Calculated properties

[r²SCAN] monoclinic ZrO2, Cl–O complex (Cl_O–O_i), charge +1, at a 3-fold site of O, C1 symmetry, atom: the defect's O, with 1 O and 2 Zr as neighbours: Einstein wavenumber ν̃_E in the stiffest direction with the remaining atoms held fixed = 658 cm-1, ν̃_E (intermediate-stiffness axis, all other atoms fixed) = 433 cm-1, lowest principal Einstein frequency of the atom with the rest of the lattice held fixed = 228 cm-1
[r²SCAN] 4H-SiC [P63mc], As on Si's site next to Cl on C's site, 4H polytype, charge +2, Cs symmetry, atom: the defect's Cl, with 3 Si and 1 As as neighbours: Einstein wavenumber ν̃_E in the stiffest direction with the remaining atoms held fixed = 304 cm-1, ν̃_E (intermediate-stiffness axis, all other atoms fixed) = 302 cm-1, lowest principal Einstein frequency of the atom with the rest of the lattice held fixed = 283 cm-1